DFT results

Formula & Symmetry & Case & Method & Remark & Result \\
\hline
elementary step *CH$_{3}$CH$_{2}$I → *C$_{2}$H$_{5}$ + *I on Rh(111) in the presence of 1.9 adsorbed MeCp per nm² & - & 1.57 nm² of surface per periodic cell & RPBE//rev-vdW-DF2 & not checked against measurements & reaction energy (each species adsorbed separately) -1.24 eV \\
hydroxylated bixbyite In$_{2}$O$_{3}$(111) surface with 3.4 bridging OH groups per nm² & - & Si atom (in C3H9Si; bonded to 3 C, and to O of the surface) of reacted SiMe3Cl (split into C3H9Si (on O) and Cl (on In)), 0.56 nm⁻² coverage & PBEsol ΔSCF on r2SCAN+rVV10 geometries & not checked against measurements; other products may be lower & core-level Si 2p3/2 binding-energy shift (relative to Si bonded to 3 C and Cl in gaseous SiMe3Cl) -2.63 eV \\
gallium arsenide (GaAs) & - & sulfur-on-arsenic substitution neighboring an interstitial hydrogen atom, N↑ − N↓ equivalent to 0 μB at q = +2 and 1 μB at q = +1, higher-lying local minimum at q = +2 & r2SCAN + one-dimensional multiphonon theory with HSE06 coupling & one charge is never the lowest (negative U); the pair isn't bound at some charges; the carrier changes its orbital on the way; from an extrapolated curve; other routes probably dominate; such values missed their lab check badly, and real capture can be far faster & direct multiphonon capture cross-section at 300 K (electron capture at charge +2) 7.5e-14 cm² \\
substitutional nitrogen (N_O) near the interface in an amorphous Al$_{2}$O$_{3}$-on-InGaZn$_{4}$O$_{7}$ stack, both layers amorphous & - & distance to interface 1 = 2.3 Å, in a-Al$_{2}$O$_{3}$, Al coordination number 4 & TASK & one site in one model; the same calculation in HSE06 missed its lab check & transition level above valence band of amorphous InGaZn4O7 (0/-1) 1.46 eV \\
gas-phase ion-pair formation e⁻ + Hdmamp → CH3C(CH2)(CH3)OH⁻ + NMe2⁺ (rearranged) + e⁻ & - & parent molecule: 1-dimethylamino-2-methyl-2-propanol & ωB97M-V//ωB97X-D3(BJ) & not checked against measurements & thermochemical threshold energy at 0 K 8.48 eV \\
ferroelectric lithium niobate & R3c, no. 161 & lead-on-lithium substitution, chemical potentials referenced to the elemental phases & r2SCAN with HSE06 band edges & not checked against measurements & formation energy with Fermi level in mid gap 2.91 eV; most stable charge with Fermi level in mid gap 3 e \\
(10-10) face of AlN whose topmost Al atoms each carry one NH$_{2}$ and whose topmost N atoms each carry one H & - & band of the wag of NH2 bonded to Al (mixed with the torsion of NH2 bonded to Al; 5 modes per cell) at the reacting site before the step N-H* + MoO2Cl2 → N-MoO2Cl* + HCl, cell covering 0.9 square nanometres & r2SCAN+rVV10 & not checked against measurements; less sure, as it couples to atoms that were held & infrared intensity (per cell, field normal to the surface) 1.6 km/mol \\
4H-silicon carbide & P6$_{3}$mc, no. 186 & chlorine-on-carbon substitution neighboring a scandium-on-silicon substitution, 4H, q = -2, C1 defect symmetry & PBEsol at r2SCAN's lattice & - & bond length Cl-Si (the shortest at the defect) 2.186 Å \\
reaction IrCp(CO)2* → Ir(cyclo[CCHCHCHCH])(CO)2* + H* on Ir(111) precovered with 5.6 NH per nm² & - & 1.61 nm² of surface per periodic cell & r2SCAN+rVV10//rev-vdW-DF2 & the same calculation in rev-vdW-DF2 missed its lab check on clean surfaces' barriers; the layer has a lower arrangement that the search missed; counts from the reactant's rearranged layer; the top may be too high, as its layer is in a higher form than the reactant's; the search may have missed a lower arrangement of the layer & energy of the transition state relative to the gas-phase reactant -1.48 eV \\
amorphous In-Ga-Zn oxide (In:Ga:Zn = 3:2:1) & - & In atom (neighbours O at 2.08, 2.12, 2.13, 2.33 and 2.38 Å; H at 1.93 Å; nearest metal In at 3.12 Å; 1.93 Å from the defect) at an O vacancy holding one H (charge +1; as H on metal; the missing O was bonded to 3 In and 1 Ga; nearest metals In at 2.1 Å, In at 2.3 Å, In at 2.3 Å, Ga at 2.4 Å and Ga at 3.7 Å) & LAK on r2SCAN geometries & such values missed their lab check, which had only other elements; a learned potential made the glass & quadrupole coupling C_Q of ¹¹⁵In 335 MHz; field-gradient asymmetry η 0.36 \\
hydroxylated monoclinic HfO$_{2}$(-111) (2.3 terminal and 2.3 bridging OH per nm²) with OH replaced by Br at 3.1 per nm² & - & recoil ejection of HfBr from the surface, outward-normal kick to the whole HfBr group incl. shared ligands, 5 Hf-O, 1 Hf-Br and 1 Br-Hf bonds to the surface, Hf 2.05 Å below the highest atom, 1.31 nm² cell, 0 K, one trajectory, 23.82 eV recoil, departing fragment = kicked atoms plus ligands that stayed on them, minus any that broke away & r2SCAN molecular dynamics & - & force pulling the departing fragment back (at 13.3 fs) 5.60 eV/Å; force pulling the departing fragment back (at 25.3 fs) 6.86 eV/Å; force pulling the departing fragment back (at 38.8 fs) 6.66 eV/Å; force pulling the departing fragment back (at 55.3 fs) 6.59 eV/Å; force pulling the departing fragment back (at 73.3 fs) 7.44 eV/Å; force pulling the departing fragment back (at 94.3 fs) 7.61 eV/Å \\
Ti(OiPr)4 adsorbed on bare rutile TiO2(110) & - & coverage 0.65 per nm², reacted: split into TiC9H21O3 (on O and Ti) and C3H7O (on Ti), 1 Ti-O bond opened & r2SCAN+rVV10 & not checked against measurements; depends on the slab's thickness; other products may be lower & reactive adsorption energy from the gas (negative if exothermic) -3.27 eV \\
fragmentation SiH$_{2}$OCH$_{3}$(a) → CH$_{3}$O(a) + SiH$_{2}$(a) on (210)-oriented HfSi with silicon termination (axis convention b < c < a) & - & - & harmonic transition-state theory on RPBE//rev-vdW-DF2 & - & log10 of the forward rate constant in s⁻¹ (200 °C) 9.2; log10 of the forward rate constant in s⁻¹ (300 °C) 10.0; log10 of the forward rate constant in s⁻¹ (400 °C) 10.6; log10 of the backward rate constant in s⁻¹ (300 °C, per site at unit coverages) 5.8 \\
rutile SnO2 & P42/mnm & Zn on Sn's site, charge 0, spin 1, about C2v symmetry, nucleus: O with 2 Sn at 2.14 to 2.16 Å and 1 Zn at 2.32 Å, with the most spin, mean of 2 alike & HSE06 & a lower, rearranged state exists & principal ¹⁷O hyperfine value (smallest in size) 41.0 MHz; principal ¹⁷O hyperfine value (middle in size) 42.1 MHz; principal ¹⁷O hyperfine value (largest in size) -159 MHz; core-polarization part of the isotropic ¹⁷O hyperfine coupling 57.6 MHz \\
amorphous phase of In-Ga-Zn-O with 1:1:4 cation stoichiometry & - & In atom (bonded to 5 O at 2.08 to 2.27 Å), undefected host, quenched structure no. 6 & HSE06 on r2SCAN geometries & such values missed their lab check, which had only other elements; a learned potential made the glass & quadrupole coupling C_Q of ¹¹⁵In -184 MHz \\
N replacing O near the interface of SiO$_{2}$ on the polar GaN surfaces & - & SiO$_{2}$/GaN interface #1 (Ga-polar, (0001)), 2.3 Å on the amorphous SiO$_{2}$ side, bonded to 2 Si & HISS & one site in one model; the same calculation in HSE06 missed its lab check & transition level above valence band of GaN (+1/0) 0.77 eV; transition level above valence band of GaN (0/-1) 2.71 eV \\
zinc telluride (ZnTe) & - & phosphorus-on-tellurium substitution, defect charge -1, concentration 1e20 cm⁻³, carrier-phonon scattering not included & HSE06 (partly with r2SCAN force constants) + T-matrix and Boltzmann transport & the same calculation in r2SCAN missed its lab check on dopants that give free carriers; the defect's scattering is probably a little low & mean phonon-defect scattering rate from the force-constant change alone (0.5 THz) 0.015 ns⁻¹; mean phonon-defect scattering rate from the force-constant change alone (1 THz) 0.52 ns⁻¹; mean phonon-defect scattering rate from the force-constant change alone (1.5 THz) 8.2 ns⁻¹; mean phonon-defect scattering rate from the force-constant change alone (2 THz) 25 ns⁻¹ \\
niobium diboride (NbB$_{2}$) & P6/mmm, no. 191 & potassium diffusion via vacancies, Nb-site substitutional–vacancy pair, vacancy also on the Nb site & PBEsol on r2SCAN geometries & not checked against measurements & solute-vacancy binding energy (positive if they attract) 0.01 eV \\
polar Pca2_1 Hf$_{0.5}$Zr$_{0.5}$O$_{2}$(001) slab between the Ta faces of two TaN(111) electrodes shorted together & - & 8 cation planes thick, ordered alloy, rock-salt TaN strained to fit the film, abrupt single-domain model, polarization counted from cubic fluorite, with 1 O added for each outermost cation at its top interface & TASK on r2SCAN+rVV10 geometries & not checked against measurements; an electrode reconstructed & difference between the polarities in the two interfaces' mean electron barrier (polarized up minus down) -0.58 eV \\
a-In-Zn-O (cation ratio In:Zn = 5:1) & - & In atom (bonded to 6 O at 2.11 to 2.44 Å), undefected host, quenched structure no. 4 & r2SCAN & such values missed their lab check, which had only other elements; a learned potential made the glass & quadrupole coupling C_Q of ¹¹⁵In 165 MHz; field-gradient asymmetry η 0.71 \\
reaction Ti(cyclo[CCHCHCHCH])(CH3)2(Cp)* → Ti(CH3)2(Cp)* + cyclo[CCHCHCHCH]* on Si-terminated C49-TiSi2(021) (axes a < c < b) & - & - & r2SCAN+rVV10//rev-vdW-DF2 & this method puts whole depositions too far uphill & reaction energy (each species adsorbed separately) -0.20 eV \\
Ge(110), with one H on each top Ge atom & - & etch step (*Ge)(*GeH)2GeF + F2(g) → (*Ge)(*GeH)GeF2 + *GeHF (F2 breaking the Ge-Ge chain bond), 1.36 nm² cell & HSE06-D3(BJ)//r2SCAN+rVV10 & its k-points omit Γ, so the gap may be too wide & computed gap of the thin slab with its surface states (before the step) 2.48 eV; highest occupied level of the slab (before the step, relative to vacuum) -5.36 eV; lowest unoccupied level of the slab (before the step, relative to vacuum) -2.88 eV \\
amorphous phase of In-Ga-Zn-O with 1:3:2 cation stoichiometry & - & O atom (bonded to 1 Ga and 2 Zn; 3.11 Å from the defect) at interstitial H (charge -1; as H on metal; nearest metals Ga at 1.8 Å, Zn at 1.8 Å, Zn at 2.8 Å, In at 2.9 Å and Ga at 3.1 Å) & LAK on r2SCAN geometries & such values missed their lab check; a learned potential made the glass; usually not the lowest form at this charge & quadrupole coupling C_Q of ¹⁷O 4.80 MHz \\
Sc-substituted polar orthorhombic HfO$_{2}$ with Sc on 6.25% of cation sites and 1.56% of the O sites vacant to compensate it & - & Hf$_{30}$Sc$_{2}$O$_{63}$ SQS supercell, one configuration, matched to the polar phase's (111) plane at 0% biaxial strain, own lowest-energy orientation & PBEsol & not checked against measurements & energy relative to the polar Pca21 film -0.2 meV per formula unit \\